Calculated properties

MoRu$_3$ intermetallic (P6$_3$/mmc), (0001) surface plane, film 8.6 angstroms in thickness by DFT (PBE) -> mean density of states in a window of roughly ±0.2 eV centred on E$_F$ 1.044 states/eV per atom